compound	space group	case	functional	result
hexagonal Au3CuNi8	P-6m2	-	EAM (force field)	volume per atom 12.9 Å³/atom
tetragonal In4NP2As	I-42m	-	optPBE-vdW	calculated band gap 0.00 eV
orthorhombic CrFCl2	Immm	under biaxial strain of +2% in the (001) plane, other dimensions fixed	DFT-HSE06	magnetic moment per atom 0.75 μ_B/atom
monoclinic Ir6Ru2Cr	C2/m	-	MACE-MPA-0 (machine-learned potential)	volume per atom 14.1 Å³/atom